Simulation summary

[PBEsol] CaMn2P2 (space group P21/m) (remark: doubtful): volume = 15 Å³ per atom
[PET-OMAD-S (machine-learned potential)] ordered SnS0.5Te0.5 (space group R-3m): volume = 27 Å³ per atom